InP:Ca (N_Ca = 1.2×10¹⁵ cm⁻³, ε = +0.52%) by VASP (r2SCAN) → binding energy (BE) 29.6 meV, root-mean-square radius 3.32 nm, freezeout temperature 61.0 K
phenacite-type LiZnAsO4 by r2SCAN+rVV10 → magnetic moment 0.0 μ_B/atom
CeB2 (P6/mmm) by PBE → magnetic moment 0.0 μ_B/atom
intermetallic MgAuGa (P-62m), (10-11) facet by r²SCAN → surface formation energy 0.8 J m⁻²
Si: the Si(001) surface with 2 Br and 2 Si added, structure df5ebd by r²SCAN → energy relative to the initial configuration -0.22 eV
Na2TiTeO6 (P-31c) by r²SCAN → magnetic moment 0.0 μ_B/atom
Sr2AlAsO6 (Fm-3m) by r2SCAN+rVV10 → energy gain upon hole self-trapping 0.24 eV, self-trapped hole level depth 1.00 eV
Ti3B2C2 (R-3m) by PBEsol → magnetic moment 0.0 μ_B/atom